DFT results

am-InGaZnO₄, O atom (neighbours Zn at 1.86 Å (which has 3 O), Ga at 1.87 Å (4 O), Ga at 1.91 Å (4 O); 2.46 Å from the defect) at an O vacancy (charge 0; the missing O was bonded to 2 Ga and 2 Zn; nearest metals Ga at 1.4 Å, Zn at 1.6 Å, Zn at 2.3 Å, Ga at 2.4 Å and Zn at 3.5 Å) by LAK with a full core hole on r2SCAN geometries (remark: such values missed their lab check; a learned potential made the glass) → change in oxygen K-edge X-ray absorption onset energy from that of the same atom without the defect 0.04 eV, O K-edge XAS centroid shift vs. the same atom in the defect-free structure 0.03 eV
cubic AuAl₂ (space group No. 225), F bound to the Au vacancy, F next to 2 Al by r2SCAN → d_min(F-Al) 1.84 Å, F–vacancy distance (vacancy on the nearest ideal Au site) 1.38 Å
hexagonal Ru (space group No. 194), freestanding 0.23 nm thick membrane with (101̄0) surface orientation, made, 2 atomic layers, both faces Ru-terminated and cut 0.78 Å above the next layer, 300 K, current along [1-210] by RPBE on rescaled r2SCAN geometries (remark: not checked against measurements; the relaxation wasn't fully converged) → ballistic electrical conductance per unit transverse length 6.85 G₀/nm, area-normalized ballistic conductance 2.24 ×10¹⁵ S/m², ballistic conductance per unit area normalised by its bulk value 1.56, CRTA conductivity divided by the bulk value at identical τ 1.39, majority-spin fraction of the ballistic conductance 42 %
slab model of the orthorhombic Pca21 HfO₂ (111) surface (free-standing, 5 cation layers), polar axis c, at -3% biaxial strain, bare, faces named by its polarization as cut by r2SCAN+rVV10 (remark: not checked against measurements; the film left that phase as it relaxed, and what it became depends on the search) → effective coordination number (ECoN) of cation layer 1 from the positive polar face 6.6, effective coordination number (ECoN) of cation layer 2 from the positive polar face 7.2, effective coordination number (ECoN) of cation layer 3 from the positive polar face 7.0, effective coordination number (ECoN) of cation layer 4 from the positive polar face 7.2, effective coordination number (ECoN) of cation layer 5 from the positive polar face 6.6
otherwise hydrogen-saturated 2×1 silicon (001) surface, band of the symmetric Si-H stretch of SiH2 bonded to Cl and Ge (one mode per cell) at the reacting site after the step SiH2Cl2(g) → SiH2Cl* + Cl* (at the two atoms of one dimer (bare Si and bare Ge)), 2.4 nm² cell by rev-vdW-DF2 (remark: not checked against measurements; the product may have lower forms) → out-of-plane IR intensity per cell 0.4 km/mol
*CH₃OH → *CH₂OH + *H over Ir(211) by harmonic transition-state theory on optB88-vdW//rev-vdW-DF2 (remark: the same calculation in rev-vdW-DF2 missed its lab check on barriers) → lg(k_fwd/s⁻¹) at 200 °C 7.7, lg(k_fwd/s⁻¹) at 300 °C 8.5, lg(k_fwd/s⁻¹) at 400 °C 9.1, base-10 logarithm of the per-site reverse rate constant in s⁻¹ at 300 °C and unit coverages 2.3, log10 of the reaction probability per gas-surface collision at 300 °C -0.3
amorphous oxide with a metal composition of In:Ga:Zn = 5:1:3, O atom (bonded to 3 In; 3.81 Å from the defect) at interstitial H (charge -1; as H on metal; nearest metals In at 1.8 Å, Zn at 1.9 Å, In at 2.7 Å, Zn at 2.8 Å and Zn at 3.6 Å) by r2SCAN (remark: not checked against measurements; a learned potential made the glass; usually not the lowest form at this charge; without the cell's charged background, about 0.2 eV higher per unit of positive charge; with the core hole its sign may differ) → initial-state contribution to the O 1s binding energy shift from the average over O atoms in the defect-free film -0.47 eV, initial-state ΔBE(O 1s) vs. the same atom without the defect -0.06 eV
gas-phase DEA reaction WHCl₂ + e⁻ → WHCl⁻ + Cl by ωB97M-V//ωB97X-D3(BJ) (remark: not checked against measurements) → thermochemical threshold at 0 K 3.17 eV